crystal	symmetry	case	measured	theory	remark	surface formation energy [J m-2]
wurtzite LiF	-	(11-20) surface plane	LiF (phase not stated): surface energy = 0.34 J/m² (78 K)	DFT-r2SCAN	-	0.60
MoZrN₂	P6₃/mmc	(10-12) surface plane	-	DFT-r2SCAN	-	1.50
strontianite (SrCO₃)	Pnma	(210) surface plane	-	DFT-r2SCAN	-	0.55
MnLi₂O₂	I-42d	(112) surface plane	-	DFT-r2SCAN	-	0.38
La2Be2GaGe	P63mc	(0001) surface	-	DFT-r2SCAN	-	1.42
FeCr₂P₃	Pnma	(101) surface plane	-	DFT-r2SCAN	-	1.37
BiSbCl₈	Pnma	(201) surface plane	-	r2SCAN+rVV10	-	0.11
MnSrO₂	P3m1	(20-21) surface plane	-	r2SCAN+U	-	0.68
TlAg2IO6	R-3	(01-15) surface	-	r2SCAN+rVV10	-	0.95
Pd₃NiS	R-3c	(11-23) surface plane, spin-restricted	-	DFT-r2SCAN	-	1.15
Sn₂In₂MgSb₂	R-3m	(0001) surface plane	-	DFT-r2SCAN	-	0.43
Zn₂CuRu	I4/mmm	(114) surface plane	-	DFT-r2SCAN	-	1.66
Cr₃Ti₂HfGe₃	Amm2	(140) surface plane	-	DFT-PBEsol	-	2.21
WC-type VN	-	(11-20) surface plane	-	DFT-r2SCAN	-	3.60
CuNiSc₂	Pm-3m	(110) surface plane, spin-restricted	-	DFT-r2SCAN	-	1.39
In2AlTe3	C2/m	(20-1) surface	-	r2SCAN+rVV10	-	0.12
Rh₂Mn₂H	Cmce	(110) surface plane	-	DFT-r2SCAN	-	1.86
CuSi₂N₃	Imm2	(101) surface plane	-	DFT-r2SCAN	may be polar	2.31
D03 Co₃Fe	-	(331) surface plane	-	DFT-r2SCAN	-	2.62
Li₃KS₂	P-3m1	(01-11) surface plane	-	DFT-r2SCAN	-	0.37
MnTc3O8	P2	(100) surface	-	DFT-r2SCAN	-	1.65
Ta₄Fe₆O₁₉	P-31m	(2-1-14) surface plane	-	DFT-r2SCAN	-	0.96
Cr₂TiZrGe₂	P2₁/m	(111) surface plane	-	DFT-r2SCAN	-	1.89
Fr₂Te	P6₃/mmc	(11-22) surface plane	-	r2SCAN+rVV10	may be polar	0.34